DFT results

Task: estimate the r²SCAN result for TbAgPb [P6₃mc].
Answer: Pb 6p orbital occupancy per atom 3.3 and EF-referenced center of mass of the occupied Pb 6p partial DOS -2.55 eV

Task: estimate the r²SCAN+rVV10 result for C13H15ClN2O [P21].
Answer: N 2p orbital occupancy per atom 3.7, normalized first moment of the occupied N 2p projected density of states about the VBM -4.80 eV, Cl 3p orbital occupancy per atom 5.1 and normalized first moment of the occupied Cl 3p projected density of states about the VBM -3.75 eV

Q: What does r²SCAN+U give for K₂UCl₄F₂ [P1̄]?
A: The K 3p orbital occupancy per atom is 6.0, the normalized first moment of the occupied K 3p projected density of states about the VBM is -12.93 eV, the U 6d orbital occupancy per atom is 1.4, the normalized first moment of the occupied U 6d projected density of states about the VBM is -4.08 eV, the U 5f orbital occupancy per atom is 2.7 and the normalized first moment of the occupied U 5f projected density of states about the VBM is -1.00 eV.

Task: estimate the r²SCAN result for SrPdCuSbAs [P4/nmm].
Answer: Sb 5p orbital occupancy per atom 4.3, EF-referenced center of mass of the occupied Sb 5p partial DOS -2.99 eV, As 4s orbital occupancy per atom 1.7, EF-referenced center of mass of the occupied As 4s partial DOS -11.11 eV, As 4p orbital occupancy per atom 3.7 and EF-referenced center of mass of the occupied As 4p partial DOS -3.57 eV